First-principles data

A pair made of an O vacancy and a Be vacancy in wurtzite beryllium oxide (P6_3mc) (in its lowest form at each charge) was studied in HSE06 (remark: not checked against measurements), where its relaxation volume (charge state -1, electron reservoir at the VBM) equals 2.9 Å3, its trace of the relaxation volume tensor for q = -1, EF at the CBM equals -5.1 Å3, its formation energy shift per percent of tensile biaxial (001) strain, q = -1, at EF = EV equals -126 meV/%, its rate of change of the formation energy with uniaxial-stress tensile strain along [100], q = -1, Fermi energy at the valence band edge, lowest value over orientations equals -49 meV/% and its max. dE_f/dε over orientations (uniaxial stress ∥ [100], tensile ε > 0, q = -1, EF = E_VBM) equals -46 meV/%. the gas-phase reaction FeCp(SiH3)(CO)2 → FeCp(SiH3)(CO) + CO was studied in a collision-limit estimate on ωB97M-V//PBE0-D3(BJ) (remark: not checked against measurements; unsure, as CCSD(T) disagrees; a ground state's spin is unsure), where its common logarithm of an upper bound on the high-pressure-limit rate constant in s⁻¹ at 200 °C equals 1.7, its common logarithm of an upper bound on the high-pressure-limit rate constant in s⁻¹ at 300 °C equals 4.8 and its common logarithm of an upper bound on the high-pressure-limit rate constant in s⁻¹ at 400 °C equals 7.0. F on Sb's site in zinc-blende GaSb (F-43m) (neutral, F relaxed off the site, like an interstitial beside a vacancy, 1e20 defects/cm³) was studied in HSE06 (partly with r²SCAN force constants) + T-matrix and Boltzmann transport (remark: the same calculation in r2SCAN missed its lab check; from a small supercell, whose images affect the defect strongly), where its mean phonon scattering rate at 0.5 THz due solely to defect-induced IFC changes equals 0.31 ns⁻¹, its mean phonon scattering rate at 1 THz due solely to defect-induced IFC changes equals 10 ns⁻¹, its mean phonon scattering rate at 1.5 THz due solely to defect-induced IFC changes equals 89 ns⁻¹, its mean phonon scattering rate at 2 THz due solely to defect-induced IFC changes equals 86 ns⁻¹ and its mean phonon scattering rate at 3 THz due solely to defect-induced IFC changes equals 180 ns⁻¹. Si in place of one Co atom 3.0 Å below the Co/Si-terminated CoSi(100) surface was studied in BEEF-vdW on rescaled rev-vdW-DF2 geometries (remark: the same calculation in rev-vdW-DF2 missed its lab check on pure metals; the clean slab may be magnetic; metastable, as a structure with a displaced host atom lies lower), where its Si-on-Co substitutional formation energy E_form with chemical potentials from the elemental solids (Co ferromagnetic) equals 2.09 eV. An O atom (bonded to 1 Ga and 3 Zn; 2.56 Å from the defect) at interstitial H (charge -1; as H on metal; nearest metals Zn at 1.7 Å, Zn at 1.9 Å, Zn at 2.3 Å, Zn at 2.8 Å and Zn at 3.0 Å) in amorphous ternary oxide containing gallium and zinc in a mole ratio of 1 to 1 was studied in LAK on r²SCAN geometries (remark: such values missed their lab check; a learned potential made the glass; usually not the lowest form at this charge; includes a lasting rearrangement of the glass), where its C_Q(¹⁷O) equals 2.15 MHz. An In atom (bonded to 6 O at 2.12 to 2.37 Å) in amorphous In2O3 (defect-free, quenched sample 1) was studied in r2SCAN (remark: such values missed their lab check, which had only other elements; a learned potential made the glass), where its nuclear quadrupole interaction constant C_Q(¹¹⁵In) equals -156 MHz and its η (EFG) equals 0.29. Within r2SCAN, an O atom (bonded to 3 In; 3.70 Å from the defect) at interstitial H (charge -1; as H on metal; nearest metals Ga at 1.6 Å, In at 2.6 Å, Zn at 2.7 Å, In at 3.4 Å and Ga at 3.6 Å) in underdense amorphous InGaZnO4 of density 4.75 g/cm³ (remark: not checked against measurements; a learned potential made the glass; usually not the lowest form at this charge; without the cell's charged background, about 0.2 eV higher per unit of positive charge; with the core hole its sign may differ) is found to have an O 1s binding energy shift in the initial-state approximation, relative to the O mean in the pristine film of -0.29 eV and an initial-state oxygen 1s core-electron binding energy minus that of the same atom without the defect of -0.16 eV. diffusion of the Ni vacancy along the Σ5 (210)[001] symmetric tilt grain boundary in fluorite NiSi2 was studied in PBEsol (remark: not checked against measurements), where its E_seg relative to the same defect in bulk NiSi2 (negative = bound) equals -0.96 eV. Within optB88-vdW//rev-vdW-DF2, the reaction CH* → C* + H* on Si-terminated hexagonal MoSi2(10-11) (remark: the same calculation in rev-vdW-DF2 missed its lab check) is found to have an activation energy from the adsorbed reactant of 1.66 eV. Within LDA, monoclinic (P21/c) ZrO2 with Ge on 6.25% of the cation sites and uncompensated vacancies on 3.12% of the O sites (stress-free, one quasi-random Zr30Ge2O62 cell) (remark: not checked against measurements) is found to have a shortest pseudocubic lattice parameter of 5.091 angstrom, an intermediate pseudo-cubic cell parameter of 5.162 angstrom and a longest pseudocubic lattice parameter of 5.265 angstrom. Within PBEsol, diffusion of the Ni self-interstitial along the coincidence interface of Si-terminated NiSi2(111) with Si-terminated 3C-SiC(111) (matched at 9:13 surface cells, rotated by 13.9°, SiC strained by 2.9% and 2.9%) (remark: the same calculation in r2SCAN missed its lab check; an idealized interface; the defect's lowest form includes an antisite, and might come apart; a path might leave an antisite behind) is found to have an excess migration barrier over bulk for the easiest direction of 0.54 eV and a migration barrier in the easiest direction minus the bulk's, plus the segregation energy of -0.95 eV. Within RPBE//rev-vdW-DF2, the reaction cyclo[CH2CH2CH2CH2CH2CH]* → cyclo[CH2CH2CH2CH2CHCH]* + H* on Mo/N-terminated β-Mo2N(001) (remark: not checked against measurements) is found to have an energy of reaction with all species adsorbed separately of 0.27 eV. In on Si's site at the stacking fault (4,1) on (0001) in SiC (P63mc) (4H polytype, Zhdanov numbers counted towards the Si face, charge -1, relative to its hexagonal site in the bulk on the polar fault's lower-energy side) was studied in HSE06 on r²SCAN geometries (VASP) (remark: not checked against measurements; uncertain by about 0.005 eV from the potential step across the fault), where its segregation energy in a cubic-stacked layer 0.3 Å from the fault centre towards the cation face equals 0.023 eV, its site energy at 2.2 Å from the fault center toward the anion face (cubic stacking) equals 0.098 eV and its site energy at 2.8 Å from the fault center toward the cation face (hexagonal stacking) equals -0.074 eV. The reaction [C2H3O2]* + Ru(acac)3 → acac* + [C2H3O2]Ru(acac)2 (Ru(acac)3 = tris(acetylacetonato)ruthenium) at a full inhibitor layer of acetic acid (bound by AcOH + NH2* → C2H3O2* + NH3; 4.3 per nm²), less one molecule per cell, on amorphous Si3N4, surface groups: 4.3 NH2/nm² + 4.3 NH/nm² (1.16 nm² cell) was studied in r²SCAN+rVV10 (remark: one patch of a glass that a learned potential made; the slab has a lower form), where its Bader charge on the reacting Si atom in the transition state equals 3.14 e and its Bader charge on the reacting Ru atom in the transition state equals 1.68 e. Within r2SCAN, Rh on Ni's site in amorphous Ni50Zr50 (mean over sites) (remark: this method missed its lab check; a learned potential made the glass; only 1 site gave a value; sites were chosen for an easy hop of the host's atom) is found to have a vacancy-hop activation energy relative to Ni self-diffusion (migration barrier difference minus binding energy) of -0.01 eV. Within r²SCAN+rVV10, the reaction Mo(NMe2)4 → Mo(NMe2)3* + NMe2* (with further changes of bonds; Mo(NMe2)4 = tetrakis(dimethylamido)molybdenum) on hydroxylated monoclinic ZrO2(-111), with 4.5 bridging OH per nm² (1.33 nm² cell) (remark: this method missed its lab check on barriers; a lower path may exist; includes a rearrangement of the surface; its electronic state is in doubt) is found to have a surface reaction barrier starting from the adsorbed state of 1.49 eV.